Computed values

amorphous In-Ga oxide (In:Ga = 1:2), O atom (neighbours Ga at 1.82 Å (which has 4 O), In at 2.11 Å (6 O), In at 2.14 Å (6 O); 3.88 Å from the defect) at an O vacancy (charge 0; the missing O was bonded to 1 In and 2 Ga; nearest metals Ga at 1.6 Å, Ga at 1.8 Å, In at 2.2 Å, Ga at 3.2 Å and Ga at 3.5 Å), 1 eV broadening, energy scale calibrated to ZnO's measured peak | r2SCAN with half a core hole (remark: not checked against measurements; a learned potential made the glass) | O K-edge XAS peak cross-section (1st of 4 peaks): 1.18 Mb | σ_peak (O K-edge, 2nd of 4 peaks): 0.91 Mb | maximum cross-section of the 3rd of 4 peaks in the O K-edge absorption spectrum: 0.98 Mb | absolute height of the 4th of 4 oxygen K-edge XAS peaks: 0.61 Mb
a-GaZnO (Ga:Zn = 2:1), O atom (neighbours Ga at 1.84 Å (which has 4 O), Ga at 1.85 Å (4 O), Ga at 2.00 Å (5 O)), sample 8, generated by quenching, no defect introduced, smeared by 1 eV, energy axis anchored to the peak position measured for ZnO | r2SCAN with a full core hole (remark: not checked against measurements; a learned potential made the glass) | O K-edge XAS peak cross-section (1st of 3 peaks): 1.25 Mb | σ_peak (O K-edge, 2nd of 3 peaks): 0.95 Mb | maximum cross-section of the 3rd of 3 peaks in the O K-edge absorption spectrum: 0.42 Mb
underdense amorphous InGaZnO4 of density 4.75 g/cm³, O atom (neighbours Zn at 1.90 Å (which has 3 O), In at 2.10 Å (5 O), In at 2.10 Å (6 O)), sample 6, generated by quenching, no defect introduced, smeared by 1 eV, energy axis anchored to the peak position measured for ZnO | r2SCAN with half a core hole (remark: not checked against measurements; a learned potential made the glass) | O K-edge XAS peak cross-section (1st of 4 peaks): 1.43 Mb | σ_peak (O K-edge, 2nd of 4 peaks): 0.67 Mb | maximum cross-section of the 3rd of 4 peaks in the O K-edge absorption spectrum: 0.65 Mb | absolute height of the 4th of 4 oxygen K-edge XAS peaks: 0.57 Mb